Formula; System; Method; Remark; Log10 of the binding constant at 25 °C
displacement of one H2O from [Mn(H2O)6]²⁺(aq) by C2H2N3⁻(aq) to form [Mn(C2H2N3)(H2O)5]⁺(aq); ligand, in any protonation state: 1,2,4-triazole; r2SCAN-D4/SMD//B3LYP-D4 with 12 explicit outer waters; "the same calculation in ωB97M-V/SMD missed its lab check; the method's mean absolute error on like measurements is 1.9 log units"; 3.8